Calculated properties

RbSrBi (Imm2) by PET-MAD-S 1.6 (machine-learned potential) => lowest optical phonon at the zone centre (negative if imaginary) 30.50 cm⁻¹
Li2MgGa (P63/mmc) by PET-MAD-S 1.6 (machine-learned potential) => lowest optical phonon at the zone centre (negative if imaginary) 57.55 cm⁻¹
TiTaAl$_{2}$ (Pmmm), P = 6 GPa by SevenNet-0 (machine-learned potential) => lowest optical phonon at the zone centre (negative if imaginary) 89.71 cm⁻¹
pyrite-type PtSb$_{2}$ (Pa$\bar{3}$) by vdW-DF2 => lowest optical phonon at the zone centre (negative if imaginary) 65.12 cm⁻¹
ordered Na$_{0.25}$Li$_{0.75}$H$_{2}$N (C2), P = 3 GPa by r2SCAN meta-GGA => lowest optical phonon at the zone centre (negative if imaginary) 57.79 cm⁻¹
ScAl$_{3}$C$_{3}$ (P6$_{3}$/mmc), uniaxial strain ∥ [0001]: +0.5% by DFT (PBEsol) => lowest optical phonon at the zone centre (negative if imaginary) 72.63 cm⁻¹
NaAgSe (P4/nmm), biaxially strained by -0.75% in the (001) plane by DFT (PBE) (remark: doubtful: the pseudopotential, basis or grid may have caused an error) => lowest optical phonon at the zone centre (negative if imaginary) 53.34 cm⁻¹
NiCl$_{2}$, free-standing 2D crystal by DFT (PBE) => lowest optical phonon at the zone centre (negative if imaginary) 163.8 cm⁻¹
Fe4Co3 (R-3m) by EAM (force field) => lowest optical phonon at the zone centre (negative if imaginary) 42.87 cm⁻¹
ordered AlP$_{0.5}$As$_{0.5}$ (R3m) by DFT-LDA => lowest optical phonon at the zone centre (negative if imaginary) 89.20 cm⁻¹
La$_{2}$RuMnO$_{6}$ (Fm$\bar{3}$m) by PET-OMat-S (machine-learned potential) => lowest optical phonon at the zone centre (negative if imaginary) -238.8 cm⁻¹
ordered Hf$_{0.5}$Zr$_{0.5}$SnSe$_{4}$, free-standing 2D crystal by MACE-MPA-0 (machine-learned potential) => lowest optical phonon at the zone centre (negative if imaginary) 36.19 cm⁻¹
Cd$_{2}$PI (R3m), biaxially strained by -1% in the (0001) plane by DFT-LDA => lowest optical phonon at the zone centre (negative if imaginary) 30.22 cm⁻¹
ordered Ge$_{0.25}$Si$_{0.75}$ (R3m), biaxially strained by +1.5% in the (0001) plane by DFT (PBE) => lowest optical phonon at the zone centre (negative if imaginary) 94.63 cm⁻¹
ordered Sn$_{0.25}$Si$_{0.75}$ (R3m), uniaxial strain ∥ [11$\bar{2}$0]: +1% by DFT (PBEsol) => lowest optical phonon at the zone centre (negative if imaginary) 72.52 cm⁻¹
In$_{3}$PAs$_{2}$ (P3m1) by PET-OMat-S (machine-learned potential) => lowest optical phonon at the zone centre (negative if imaginary) 39.70 cm⁻¹
ordered In$_{0.75}$Al$_{0.25}$P (R3m), biaxially strained by +2% in the (0001) plane by DFT (PBEsol) => lowest optical phonon at the zone centre (negative if imaginary) 45.85 cm⁻¹
TiPtS$_{4}$ (P3m1) by PBE+D3(BJ) => lowest optical phonon at the zone centre (negative if imaginary) 31.49 cm⁻¹
SrZn$_{2}$CO (P3m1) by SevenNet-l3i5 (machine-learned potential) => lowest optical phonon at the zone centre (negative if imaginary) 18.20 cm⁻¹
Sc$_{2}$CF$_{2}$ (P$\bar{3}$m1) by SevenNet-l3i5 (machine-learned potential) => lowest optical phonon at the zone centre (negative if imaginary) 148.6 cm⁻¹
ordered Cd$_{0.5}$Zn$_{0.5}$O (P3m1) by PBE+U => lowest optical phonon at the zone centre (negative if imaginary) 67.21 cm⁻¹
ordered Sn$_{0.5}$Si$_{0.5}$C (R3m), (0001) plane strained biaxially by +2.4%, remaining dimensions unchanged by PET-OMAD-S (machine-learned potential) => lowest optical phonon at the zone centre (negative if imaginary) 168.9 cm⁻¹
ReO3-type WO$_{3}$, uniaxial strain ∥ [110]: -3% by vdW-DF-C09 => lowest optical phonon at the zone centre (negative if imaginary) -263.7 cm⁻¹
Co$_{2}$Ni$_{2}$Ru (R$\bar{3}$m) by PET-OMat-S (machine-learned potential) (remark: not the ground state) => lowest optical phonon at the zone centre (negative if imaginary) 88.06 cm⁻¹
ZnMnO$_{3}$ (I4/mcm) by PET-OMat-S (machine-learned potential) => lowest optical phonon at the zone centre (negative if imaginary) -288.6 cm⁻¹
ordered GaSe$_{0.5}$S$_{0.5}$ (P$\bar{6}$m2) by PBE+D3(BJ) => lowest optical phonon at the zone centre (negative if imaginary) 20.44 cm⁻¹
MgCdTe2 (P-4m2), +2.4% uniaxial strain along [001] by PBE+D3(BJ) => lowest optical phonon at the zone centre (negative if imaginary) 37.44 cm⁻¹
CuSbS$_{2}$ (C2/c) by PET-OMAD-S (machine-learned potential) => lowest optical phonon at the zone centre (negative if imaginary) -51.37 cm⁻¹
CuWO$_{3}$ (Pm$\bar{3}$m) by DFT (PBE) => lowest optical phonon at the zone centre (negative if imaginary) -59.06 cm⁻¹
ordered SnS$_{0.5}$Se$_{0.5}$ (P4/mmm), uniaxial strain ∥ [100]: -1.6% by DFT (PBE) => lowest optical phonon at the zone centre (negative if imaginary) -95.39 cm⁻¹
Ba$_{3}$P (P6$_{3}$/mcm), P = 6 GPa by DFT (PBEsol) => lowest optical phonon at the zone centre (negative if imaginary) -47.51 cm⁻¹
Ga3AlSe6 (R3) by DFT (PBEsol) => lowest optical phonon at the zone centre (negative if imaginary) 59.24 cm⁻¹